At the r²SCAN+rVV10 level, Tl2PdS2 (space group Pbam, orthorhombic) shows a heat of formation of -0.43 eV atom⁻¹.

At the r²SCAN+rVV10 level, NaVSb2 (space group P-6m2) shows a heat of formation of -0.28 eV atom⁻¹.